DFT (PBEsol) predicts that the band of the Si-O stretch of OH bonded to Si (mixed with the bend of OH bonded to Si; motion of the slab's own bonds; the higher in wavenumber of 2 such; one mode per cell) at the reacting site before the step O-SiMe3* + SiH2Cl2 → O-SiH2Cl* + SiMe3Cl (earlier: SiMe3(NMe2) binds at O-H and loses NMe2 as HNMe2) on α-cristobalite SiO2(101) surface with 4.9 single silanol groups per nm² (lateral cell size 1.6 nm²) (remark: such values missed their lab check in r2SCAN+rVV10) has a harmonic normal-mode frequency of 928 1/cm.